DFT results

r2SCAN predicts that the (10-12) surface of CaAl3 (P63/mmc) has a specific surface energy of 0.87 J m⁻².
r2SCAN predicts that the (10-13) facet of B2 C1 Hf2 (P63/mmc, hexagonal) has a specific surface energy of 2.95 J m⁻².
r2SCAN+rVV10 gives the (1 0 2) facet of As1 F1 S1 (P212121, orthorhombic) a specific surface energy of 0.21 J m⁻².
r2SCAN gives the (21-30) surface of Fe2Ni (P-3m1) a specific surface energy of 2.39 J m⁻².
r2SCAN predicts that the (1 0 3) facet of scandium(III) telluride (Sc2Te3) (Fddd, orthorhombic) has a specific surface energy of 0.38 J m⁻².
r2SCAN predicts that the (1 0 0) facet of C2 N2 Nb1 Ti3 (P4/mmm, tetragonal) has a specific surface energy of 1.52 J m⁻².
r2SCAN predicts that the (1 0 1) facet of Ge1 Pt2 Sc2 Te1 (I-42d, tetragonal) has a specific surface energy of 1.16 J m⁻².
r2SCAN gives the (110) surface of Lu5Pb3Ge (C2/m) a specific surface energy of 1.15 J m⁻².
r2SCAN gives the (21-31) facet of Al2 N4 W1 (R-3, rhombohedral) a specific surface energy of 1.83 J m⁻².
r2SCAN+rVV10 gives the (1 0 3) facet of Be1 Mg1 Te2 (I-42d, tetragonal) a specific surface energy of 0.61 J m⁻².
r2SCAN gives the (10-1) surface of KBiP2S6 (P21) a specific surface energy of 0.15 J m⁻².
r2SCAN+rVV10 predicts that the (210) surface of BaBiO3 (Pm-3m) has a specific surface energy of 0.74 J m⁻².